First-principles data

compound  symmetry  case  theory  remark  formation energy [eV/atom]
Y3AuAl3Si2  P-62m  -  HSE  doubtful: it includes the strain energy of another functional's geometry  -0.8
rhombohedral ordered Ag3In0.5Al0.5  R-3  -  HSE  doubtful: it includes the strain energy of another functional's geometry  0.0
tetragonal Co3Fe5NiPt  P4mm  -  r²SCAN  -  -0.2
Al4As3P  Pm-3m  -  SevenNet-0 (machine-learned potential)  -  -0.3
Sr3CaS2Cl4  Pm  -  rVV10  -  -2.5
BeZnS2  Pmn21  -  GGA-PBEsol  -  -0.9
tetragonal In4PdZn  P4/mmm  -  r²SCAN+SOC  doubtful: it includes the strain energy of another functional's geometry  -0.3
trigonal AlAsSSi  P3m1  two-dimensional crystal, 1 layer  PET-MAD-S 1.6+D3(BJ) (machine-learned potential)  -  -0.5